First-principles data

Calculations on AgCuAl2Te4 [I-42m, No. 121] with HISS yield a lowest zone-center optical phonon frequency (negative if imaginary) of 54.57 cm⁻¹.
In experiments on InP (phase not stated), the band gap is 1.35 eV (direct, approximate). Calculations on indium phosphide (InP) [P42/mnm, No. 136] with DD-r2SCANH+SOC yield a calculated band gap of 1.67 eV.